Computed values

melt-quenched amorphous HfSiON (30.3 at.% Hf, 5.4 at.% Si, 50.2 at.% O and 14.1 at.% N); r2SCAN+rVV10 (remark: a learned potential made the glass); harmonic phonon specific heat at 100 K: 0.117 kJ/(kg K); harmonic phonon specific heat at 150 K: 0.172 kJ/(kg K); harmonic phonon specific heat at 200 K: 0.217 kJ/(kg K); harmonic phonon specific heat at 250 K: 0.251 kJ/(kg K); harmonic phonon specific heat at room temperature: 0.278 kJ/(kg K); harmonic phonon specific heat at 400 K: 0.312 kJ/(kg K)
melt-quenched amorphous NiTaB (atomic ratio Ni:Ta:B = 50:10:40); r2SCAN (remark: a learned potential made the glass); ρKG(300 K): 178 uOhm cm